[LAK on r²SCAN geometries] amorphous In-Zn-O with In:Zn = 1:1, O atom (bonded to 1 In and 3 Zn; 3.22 Å from the defect) at an O vacancy holding two H (charge +2; as one H on metal and a hydroxyl; the missing O was bonded to 4 In; nearest metals In at 1.9 Å, In at 2.2 Å, In at 2.3 Å, In at 2.3 Å and Zn at 3.5 Å) (remark: such values missed their lab check; a learned potential made the glass): ¹⁷O NMR quadrupolar coupling parameter C_Q = 2.04 MHz
[harmonic transition-state theory on RPBE//rev-vdW-DF2] reaction Al(N(CH3)2)2(Cp)* → Al(N(CH3)2)(Cp)* + N(CH3)2* on Al-terminated Al3Ta(110): log10 of the forward rate constant in s⁻¹ at 200 °C = 8.2, log10 of the forward rate constant in s⁻¹ at 300 °C = 9.1, log10 of the forward rate constant in s⁻¹ at 400 °C = 9.7, lg(k_rev/s⁻¹) at 300 °C, site-normalised, unit coverages = 4.4, log10 of the reaction probability per gas-surface collision at 300 °C = -3.7
[rev-vdW-DF2] Ru in place of one Ir atom 4.4 Å below the Al/Ir-terminated IrAl(110) surface: perpendicular height of ruthenium measured from the outermost atoms of the clean surface = -4.43 Å, deviation of the ruthenium atom from the regular lattice position = 0.00 Å, closest ruthenium–aluminum contact distance = 2.57 Å, closest ruthenium–iridium contact distance = 2.99 Å, net charge on ruthenium (Bader partitioning) = -1.68 e, maximum host-atom displacement Δr_max = 0.04 Å
[r²SCAN+rVV10//rev-vdW-DF2] BHF(ads) → BF(ads) + H(ads) on the Rh(211) surface (remark: not checked against measurements; the slab's lower magnetic state isn't used): reaction energy relative to isolated adsorbed species, without coadsorbate interactions = -1.72 eV
[rev-vdW-DF2] BN* dissociation to B* and N* on the Si-terminated (112) surface of tetragonal MoSi₂ (remark: this method missed its lab check; the surface itself rearranges): forward barrier Ea,fwd, referenced to the adsorbed reactant = 1.34 eV
[r²SCAN-D4//ωB97X-D3(BJ)] dissociative electron capture by gaseous TaCl₃(OH) to give TaCl₂(OH) + Cl⁻ (remark: not checked against measurements; a ground state's spin is unsure): 0 K thermochemical threshold energy = 0.84 eV
[r2SCAN] amorphous In-Ga-O with In:Ga = 1:1, In atom (bonded to 5 O; 3.85 Å from the defect) at an O vacancy (charge 0; the missing O was bonded to 2 In and 1 Ga; nearest metals Ga at 1.5 Å, In at 1.7 Å, In at 2.7 Å, Ga at 3.1 Å and Ga at 3.2 Å) (remark: such values missed their lab check, which had only other elements; a learned potential made the glass): ¹¹⁵In NQCC (C_Q) = -188 MHz, asymmetry parameter of the nuclear quadrupole interaction = 0.85
[harmonic transition-state theory on r²SCAN+rVV10//rev-vdW-DF2] cleavage of hydrogen from surface-bound SiH₂CH₃, with SiHCH₃ and H both staying adsorbed, on C54-TiSi₂(111) terminated by silicon (remark: the same calculation in rev-vdW-DF2 missed its lab check on barriers): log10 of the forward rate constant in s⁻¹ at 200 °C = 9.4, log10 of the forward rate constant in s⁻¹ at 300 °C = 9.9, log10 of the forward rate constant in s⁻¹ at 400 °C = 10.3, lg(k_rev/s⁻¹) at 300 °C, site-normalised, unit coverages = 7.9
[PBE0-D3(BJ)] gaseous [Zn(SiH3)2]2: electric dipole moment = 1.04 D, E_HOMO = -7.11 eV, calculated H-L gap = 4.54 eV, ZPE = 255.4 kJ mol⁻¹, standard molar entropy at 298 K = 547 J/(mol K), harmonic frequency of the strongest IR band = 842 cm⁻¹
[ωB97M-V//ωB97X-D3(BJ)] gas-phase DEA channel AsH(NH₂) + e⁻ → AsH⁻ + NH₂ (remark: not checked against measurements): 0 K thermochemical threshold energy = 1.72 eV
[HSE06 ΔSCF on r²SCAN+rVV10 geometries] Si(100)-(2×1):Cl with Cl–Si–Si–Cl dimers, F atom (in F4Hf; bonded to Hf; one of 3 alike) of reacted HfF4 (turned into ClF4Hf (with Cl from the slab, on Si)), 0.85 nm⁻² coverage (remark: not checked against measurements; other products may be lower): F 1s binding energy minus that of F bonded to Hf in gaseous HfF₄ = -2.36 eV
[rev-vdW-DF2] iridium deposition via IrH(PF₃)₄(g) + 9/2 O₃(g) → Ir(s) + 4 POF₃(g) + 9/2 O₂(g) + 1/2 H₂O(g) (remark: this method missed its lab check, putting depositions too far uphill): reaction energy (electronic) = -16.20 eV, ΔG at 200 °C with each gas at 1 bar = -18.39 eV, ΔG at 300 °C with each gas at 1 bar = -18.86 eV, ΔG at 400 °C with each gas at 1 bar = -19.31 eV
[ωB97M-V/SMD//B3LYP-D4] the second intermediate in the aqueous oxidation of the Si-Ge bond of Si(GeH3)2(OH)-GeH3 (a cluster model of SiGe) by H2O2, 3 further explicit waters, etchant at 1 mol/L, multistep oxidation; at this point: adduct: Wiberg index of the scissile Si–Ge bond to the leaving group = 0.77, IAO charge on the central Si atom = 0.75 e, q_IAO(leaving Ge) = 0.08 e
[rev-vdW-DF2 with HSE06 band edges] rhombohedral BaTiO3 (space group R3m), Sr on Ti's site, with the pure elements as reservoirs (remark: not checked against measurements): ΔHf (EF = E_VBM + Eg/2) = 4.77 eV, equilibrium charge state for a mid-gap Fermi level = -2 e
[r²SCAN+rVV10//rev-vdW-DF2] CH₂CH₂CHCHCH ring adsorbed on Ru(101̄5) (remark: the same calculation in rev-vdW-DF2 missed its lab check): formation energy referenced to gas-phase CH₄ and H₂ = 3.40 eV
[r²SCAN + transition-state theory with a kT/h prefactor] host Al-O bond close to the interface of an amorphous Al₂O₃ film on amorphous InGaZnO₄, 0.3 Å into the amorphous InGaZnO4 from interface 1, total charge 0, reaction: among the atoms of Al-O + HF, a step that breaks In-O, In-O, In-O, In-O, In-O, O-Al and O-H and forms In-F, In-O, In-O, In-O, In-O, O-Al and O-H (remark: one path at one site in one model; a more direct path may be much lower; may include a change elsewhere in the stack; not checked against measurements): log₁₀ of the forward reaction rate (s⁻¹) including zero-point energy at 125 °C = -8.9, log₁₀ of the forward reaction rate (s⁻¹) including zero-point energy at 400 °C = 0.2, log10 k_−1 (k_−1 in s⁻¹, reverse step, ZPE-corrected) at 125 °C = -6.5, log10 k_−1 (k_−1 in s⁻¹, reverse step, ZPE-corrected) at 400 °C = 1.7
[r²SCAN+rVV10//rev-vdW-DF2] CH2CCHC(CH2)OH adsorbed on Sc/Si-terminated ScSi(010) (axes c < a < b) (remark: the same calculation in rev-vdW-DF2 missed its lab check): chemisorption or physisorption energy (negative if bound) = -3.21 eV, formation energy relative to CH₄(g), H₂O(g) and H₂(g) = 5.41 eV
[B2GP-PLYP-D3(BJ)//ωB97X-D3(BJ)] gas-phase DEA channel Co(CO)(NO)(PF₃) + e⁻ → Co(CO)(NO)⁻ + PF₃ (remark: not checked against measurements): 0 K thermochemical threshold energy = 0.00 eV
[HSE06] β-Si3N4 (space group P63/m), Ti on Si's site, charge -1, spin 1/2, about Cs symmetry, nucleus: N with 2 Si at 1.67 Å and 1 Ti at 1.94 Å, 1.94 Å from the atom with the most spin: p-projected spin magnetization within the atom's PAW sphere = -0.006 electrons
[HISS] interstitial O₂ molecule in 3:2:1 amorphous In-Ga-Zn oxide (ratio In:Ga:Zn) (remark: a learned potential made the glass; not checked against measurements, and a related check on crystals missed): σ[ε(0/-2)] across void-adjacent sites = 0.31 eV, σ[ε(0/-1)] across void-adjacent sites = 0.46 eV, σ[ε(-1/-2)] across void-adjacent sites = 0.28 eV
[PBEsol on r²SCAN+rVV10 geometries] t-HfO₂ (110) slab in vacuum (P42/nmc, 8 cation layers), 2 adsorbed H₂O per face per 26 Å² surface unit cell, indices based on a 3.6 × 3.6 × 5.2 Å unit cell (remark: not checked against measurements; it may have no barrier to the lower form; only metastable): energy with respect to the bulk monoclinic (P21/c) phase and isolated H₂O at 0 K = 67.8 meV per cation
[ωB97M-V//ωB97X-D3(BJ)] the gas-phase dissociative electron attachment e⁻ + SiH3I → SiH3⁻ + I (remark: not checked against measurements): 0 K thermochemical threshold energy = 1.66 eV
[HSE06 on r²SCAN+rVV10 geometries] polar orthorhombic (Pca21) ZrO₂, lattice-matched to the polar phase's (001) plane under 0% biaxial strain, in its own preferred orientation by energy (remark: not checked against measurements): calculated Eg = 5.52 eV
[rev-vdW-DF2] *SiHCH₃ → *CH₃ + *SiH on the Si-terminated (111) facet of CoSi₂ (remark: not checked against measurements): reaction energy relative to isolated adsorbed species, without coadsorbate interactions = 0.08 eV
[r²SCAN+rVV10] polar orthorhombic (Pca21) HfO2 with Ni on 6.25% of the cation sites and compensating vacancies on 3.12% of the O sites, stress-free, one quasi-random Hf30Ni2O62 cell, uniform polarization reversal through the tetragonal structure (remark: the tetragonal structure is distorted): saddle-point volume per cation site = 33.14 Å3, calculated Eg (at the transition state) = 2.25 eV
[CCSD(T)//ωB97X-D3(BJ)] e + MoO(NH₂)₂ → NH₂ + MoO(NH₂)+ + 2e (dissociative ionization, gas phase) (remark: not checked against measurements; some of this molecule's thresholds have a large triples correction; a ground state's spin is unsure): 0 K thermochemical threshold energy = 11.39 eV
[rev-vdW-DF2] the reaction Al(CH3CH(CH2)CH3)2Cl* → Al(CH3CH(CH2)CH3)Cl* + CH3CH(CH2)CH3* on Al/Sc-terminated Al3Sc(111): stretched Al-C bond length in the TS geometry (bond breaking) = 2.86 Å, imaginary frequency of the transition state (magnitude, rigid slab) = 106 cm⁻¹, q_ads(TS), net Bader charge = -1.22 e, change in forward activation energy on including zero-point energy = -0.02 eV
[r²SCAN with semicore states] amorphous oxide with a metal composition of In:Ga:Zn = 1:2:1, Zn atom (bonded to 5 O at 1.92 to 2.32 Å), no defects, quench #2 (remark: such values missed their lab check; a learned potential made the glass): zinc-67 quadrupolar coupling C_Q = 30.2 MHz
[r²SCAN+rVV10] H-covered bixbyite In₂O₃(111) (13.5 H/nm², initially bare), reaction H(g) → H(surface), lateral cell area of 1.78 nm² (remark: not checked against measurements; a rebuilt layer, which a real surface needn't reach; electrons probably enter the slab's conduction band, so it's sensitive to the cell and method): mean ΔE_rxn from zero up to this coverage = -2.48 eV
[transition-state theory on optB88-vdW//r²SCAN+rVV10] TiN(100) (clean surface), MoO2Cl2 adsorbed on a full inhibitor layer of 1,3-dimethylimidazol-2-ylidene (bound by IMe → C5H7N2* + ½ H2; 3.4 per nm²), less one molecule per cell,, at a gas pressure of 10 Pa, in a 1.78 nm² simulation cell (remark: not checked against measurements; its electronic state is in doubt; with estimated vibrations): log10(equilibrium coverage) of the molecularly adsorbed species at 400 °C, as a fraction of sites and with reactions neglected = 0.0
[ωB97M-V/C-PCM//B3LYP-D4] wet-etch step in which aqueous HF cleaves the Si-H bond of SiGe (modeled as the cluster Si(GeH₃)(SiH₃)(OH)-H), 3 added explicit waters, c(etchant) = 1 mol/L, along the associative path (remark: this method missed its lab check): Gibbs energy of activation at 25 °C taken as the largest increase from the reactants or any preceding minimum = 74.5 kJ mol⁻¹, log10 of the per-bond transition state theory rate in s⁻¹ at 25 °C in 1 M etchant = -0.3
[DLPNO-CCSD(T)/CBS//B3LYP-D4 plus ωB97M-V/SMD solvation] aqueous cleavage of the Si-Si bond of SiH(NH2)2-SiH3 (a cluster model of silicon-rich nitride) by HF2⁻, 3 added explicit waters, c(etchant) = 1 mol/L, along the associative path (remark: this method missed its lab check; in ωB97M-V/SMD it lies below a neighboring minimum, so is no barrier from that side): ΔG of TS1 for Si-F bond formation at 25 °C with respect to the separate reactants = 39.8 kJ mol⁻¹